Calculated properties

PBEsol+D3 run on Ba2La4S7O (R3m) (remark: doubtful: it includes the strain energy of another functional's geometry) finished: mixing energy relative to BaLa2O4 and BaLa2S4 in the Fd-3m structure = 20.60 meV per atom
hybrid DFT (HSE06) run on Ba2La4SO7 (R3m) (remark: doubtful: it includes the strain energy of another functional's geometry) finished: mixing energy relative to BaLa2O4 and BaLa2S4 in the Fd-3m structure = 29.39 meV per atom
DFT (r2SCAN) run on Ba2 La4 O3 S5 (Cm) (remark: doubtful: the cell and its end members may not have kept one structure) finished: mixing energy relative to BaLa2O4 and BaLa2S4 in the Fd-3m structure = 25.80 meV per atom